ordered Mg₀.₅Zn₀.₅S in I4̄2d / r²SCAN / lowest zone-center optical phonon frequency (negative if imaginary) 102.7 cm-1 / direction-averaged lattice contribution to the thermal conductivity at 300 K 14.38 W/m-K / κph(300 K) perpendicular to the c axis 14.31 W/m-K / c-axis lattice thermal conductivity at 300 K 14.52 W/m-K / mean κ_lat of the monoisotopic crystal at T = 300 K 14.86 W/m-K
ZrCu2Pb2 in I4/mmm, on the lattice of ZrCu2Ge2 / r²SCAN / lowest zone-center optical phonon frequency (negative if imaginary) -71.87 cm-1
Cu3N in Pm-3m, -1.5% uniaxial strain along [111] / AM05 / lowest zone-center optical phonon frequency (negative if imaginary) 87.47 cm-1
Pb₄GeTe₅ in I4/mmm / MACE-MPA-0 (machine-learned potential) / lowest zone-center optical phonon frequency (negative if imaginary) -109.4 cm-1